| compound | theory | remark | relative stability of substitutional Ru (energy above the lowest-energy Ru state there) [eV] | energy of the Ru_Cu–V_Cu pair relative to the most stable Ru state there [eV] |
|---|---|---|---|---|
| Ru transport along the Σ11 (113)/[1-10] symmetric tilt grain boundary in face-centred cubic Cu | DFT-PBEsol | the same calculation in r2SCAN missed its lab check | 0.00 | 1.05 |